With r²SCAN, we obtain for MnP-type ZrTe (Pnma) a density of states at the Fermi level of 0.37 per eV per atom. Calculations on TiPd$_3$Sn (Cmcm) with r²SCAN yield a density of states at the Fermi level of 0.40 per eV per atom.